Computed values

r2SCAN+rVV10//rev-vdW-DF2 run on CHCHCHC adsorbed on Ru/Si-terminated CsCl-type RuSi(110) precovered with 14.4 Si per nm², 0.97 nm² cell (remark: the same calculation in rev-vdW-DF2 missed its lab check on clean surfaces; the surface itself rearranges) finished: formation energy (against CH4(g) and H2(g)) = 5.26 eV, change in adsorption energy from the clean surface (positive if weaker) = -0.33 eV
HISS run on an O vacancy near the interface of orthorhombic HfO2(100) on amorphous Al2O3, 2.1 Å into the orthorhombic HfO2 from interface 2, at a site bonded to 3 Hf, Fermi level at the VBM of orthorhombic HfO2, against O2 molecules (remark: one site in one model; not checked against measurements) finished: formation energy (charge +2) = -2.17 eV, formation energy (charge +1) = 2.11 eV, formation energy (charge 0) = 6.71 eV, formation energy (charge -1) = 12.88 eV, formation energy (charge -2) = 18.76 eV
r2SCAN+rVV10//rev-vdW-DF2 run on CHCHCCHCO adsorbed on Ir(100) (remark: the same calculation in rev-vdW-DF2 missed its lab check) finished: formation energy (against CH4(g), H2O(g) and H2(g)) = 4.63 eV
HSE06 hybrid DFT run on substitutional Al on an Ga site near the amorphous Al2O3/amorphous InGa3Zn2O8 interface, 1.1 Å into the amorphous InGa3Zn2O8 from interface 1, at a site bonded to 4 O, Fermi level at the VBM of amorphous InGa3Zn2O8, against fcc Al and α-Ga (remark: one site in one model; includes a wider rearrangement of the stack; not converged with the cell's size; a hybrid's energy for a metal is a doubtful reference; not checked against measurements) finished: formation energy (charge 0) = -2.84 eV
RPBE//rev-vdW-DF2 run on Ni(CH2CHCH2)Cp adsorbed on Al/Ni-terminated NiAl(110) precovered with 2.1 CH3CH(CH2)CH3 per nm², surface cell area 0.94 nm² (remark: the same calculation in rev-vdW-DF2 missed its lab check on clean surfaces) finished: formation energy (against Ni(CH2CHCH2)Cp(g)) = 0.66 eV, change in adsorption energy from the clean surface (positive if weaker) = 0.48 eV
HSE06 (relaxed in HSE06) run on one F atom replacing one O atom in amorphous Ga-Zn oxide (Ga:Zn atomic ratio 5:1), at an O site with original Ga–O bond lengths of 1.84, 1.88 and 1.90 Å, EF at the CBM, referenced to ½F2 and ½O2 (remark: a learned potential made the glass; not checked against measurements; one site in one model; includes a lasting rearrangement of the glass) finished: formation energy (charge -1) = 0.33 eV
optB88-vdW//rev-vdW-DF2 run on N(CH3)2-precovered Mo(110) (4.5 N(CH3)2 per nm²) with adsorbed HCOO, surface cell area 1.12 nm² (remark: the same calculation in rev-vdW-DF2 missed its lab check on clean surfaces; the layer rearranges into a higher form than its reference, and a lower one may exist; an adsorbed state may be short-lived) finished: formation energy (against H2O(g), CH4(g) and H2(g)) = 0.38 eV, change in adsorption energy from the clean surface (positive if weaker) = 0.64 eV
r2SCAN meta-GGA run on near-interfacial V_O in an amorphous ZrO2/SiO2 bilayer, both layers amorphous, depth 4.7 Å in a-ZrO2 from interface 2, site with 2 Zr bonds, Fermi level at the a-ZrO2 valence-band maximum, referenced to O2 molecules (remark: one site in one model; not checked against measurements) finished: formation energy (charge +1) = 3.01 eV, formation energy (charge 0) = 6.53 eV
RPBE//rev-vdW-DF2 run on CH2 on Ru(0001) with 0.6 p-cymene nm⁻² preadsorbed, 1.59 nm² cell, cymene: p-cymene (remark: the same calculation in rev-vdW-DF2 missed its lab check on clean surfaces) finished: formation energy (against CH4(g) and H2(g)) = 1.02 eV
rev-vdW-DF2 run on CHOH(ads) on Rh(111) with an initial acetylacetonate coverage of 1.9 per nm², 1.57 nm² cell, acac: acetylacetonate (remark: this method missed its lab check on clean surfaces) finished: formation energy (against CH4(g), H2O(g) and H2(g)) = 1.11 eV
optB88-vdW//rev-vdW-DF2 run on AlH(CH3) adsorbed on Al-terminated Al3Ta(110) precovered with 8.6 CH3O per nm², 1.4 nm² cell (remark: the same calculation in rev-vdW-DF2 missed its lab check on clean surfaces; the surface itself rearranges; the layer rearranges into a lower form than its reference; an adsorbed state may be short-lived; the layer has a lower arrangement that the search missed) finished: formation energy (against Al(s) and CH4(g)) = 0.40 eV, change in adsorption energy from the clean surface (positive if weaker) = 0.44 eV
HISS run on vacant As site near the interface of Al2O3 with As-terminated In0.5Ga0.5As(001), 1.1 Å into the In0.5Ga0.5As from interface 1, the upper As-terminated (001) face of In0.5Ga0.5As against Al2O3, at a site bonded to 1 Al + 1 Ga + 1 In, Fermi level at the VBM of In0.5Ga0.5As, against grey As (remark: one site in one model; not checked against measurements) finished: formation energy (charge -1) = 3.19 eV